First-principles data

1. SrO-terminated tetragonal SrTiO3(001), initially clean, with 7.4 HCl nm⁻² adsorbed, lateral cell area of 1.21 nm²: r2SCAN+rVV10 (remark: a rebuilt layer, which a real surface needn't reach; from a provisional projection) mean Cl-Sr ICOHP (added Cl bonded to 2 Sr, with at least one of those over 0.6 Å above it) -1.11 eV, mean Cl-Sr bond order ICOBI (added Cl bonded to 2 Sr, with at least one of those over 0.6 Å above it) 0.16